Computed values

[GGA-PBEsol] HfTa2SiB4 in P-6m2: magnetic moment = 0.0 μB/atom
[r²SCAN] Zr5Ir3Au7 in Imm2: formation energy from the elements = -0.7 eV per atom
[r²SCAN] LuP2O2N3 in P21/c: K0 = 125 GPa
[HSE] Cu2MgGeO4 in P2/m: calculated E_gap = 2.5 eV
[r²SCAN] LaNiSn2 in Cmcm: mass per unit volume = 7.67 g/cm^3, energy above the convex hull of competing phases = -25 meV/atom, cohesive energy per atom = 4.47 eV per atom, density of states at the Fermi energy = 0.47 per eV per atom
[r²SCAN+rVV10] BaMgI4 in I41/a: volume per atom = 42 Å³ per atom
[r²SCAN+U] Rb2SrPbF6 in P2_1/c: volume per atom = 20 Å³ per atom
[HSE] In7Ga8Al16IrO48 in P2: calculated E_gap = 2.6 eV
[r²SCAN] TaRu4Al3 in Im-3m: magnetic moment = 0.0 μB/atom
[vdW-DF3-opt2] Pb3Ta2S4 in R-3m: mass per unit volume = 9.05 g/cm^3, energy above the convex hull of competing phases = 12 meV/atom, density of states at the Fermi energy = 0.33 per eV per atom
[r²SCAN] HfTaC2 in R-3m, dilute Cu solute: enthalpy of solution of Cu = 2.70 eV, solution energy of Cu referenced to its chemical potential at saturation = 2.70 eV, Cu solute misfit volume ΔV = 8.6 Å3, heat of solution at saturation minus that from the element = 0.00 eV
[r²SCAN+rVV10, against HSE06's band edges] GaAsSe in Pbam, interstitial H (H(i)): depth of the deepest CTL from the closest band edge = 0.72 eV, depth of the donor charge transition level from the CBM = 0.72 eV, acceptor energy level EA measured from the top of the valence band = 1.15 eV, ΔE_form(H_i, q = +1) at the VBM = 0.50 eV
[r²SCAN] CsRbLiPO4 in Pnma: K0 = 30 GPa
[r²SCAN+D4] 2H-VSe2: site magnetic moment (max.) = 1.05 μB, spontaneous magnetization = 0.00 T, E(lowest non-FM order) − E(FM) = -2 meV per magnetic atom
[r²SCAN] MgCoGe in P4/nmm: rigidity modulus = 57 GPa, modulus of elasticity in tension = 141 GPa
[r²SCAN] Ti8TaW11N20 in Pm, neutral N vacancy (VN): total magnetic moment change ΔM upon vacancy formation = 0.00 μB
[r²SCAN+DMFT at 600 K with a fixed double counting, paramagnetic] Ti3VO6 in R-3, double counting: fixed, kelvin: 600: DMFT-calculated electronic gap of the paramagnet = 0.0 eV, largest dynamically screened local magnetic moment along a single axis in the paramagnetic phase (DMFT) = 2.18 μB, largest DMFT instantaneous local moment m_inst along the spin quantisation axis = 2.50 μB
[r²SCAN] Y9C3O2NF6 in P1: volume per atom = 15 Å³ per atom
[r²SCAN] CaPrGe3 in Cmcm: formation energy from the elements = -0.7 eV per atom
[r²SCAN+U+rVV10] Ni2GeRe2TeO14 in P-31c: K0 = 66 GPa
[r²SCAN] Ag2ZnSiO4 (010) in Pc: ionization energy = 5.7 eV
[r²SCAN] Ca7Sc2O10 in P-1: mass per unit volume = 3.40 g/cm^3, cohesive energy per atom = 6.04 eV per atom
[revTPSS] Ti3Re2AgCd in Cmmm: mass per unit volume = 10.97 g/cm^3, density of states at the Fermi energy = 0.47 per eV per atom
[r²SCAN+rVV10] HgGeSe (10-1) in P2_1/m: γ_surf = 0.4 J m-2